Computed values

[r²SCAN] PtPdBaSb₂ (No. 139): superconducting temperature at other mu star (0.10) = 0.71 K, superconducting temperature at other mu star (0.16) = 0.14 K
[r²SCAN] ε-W₂C, at 300 K: frequency below which heat is carried (50%) = 84 cm-1, frequency below which heat is carried (90%) = 155 cm-1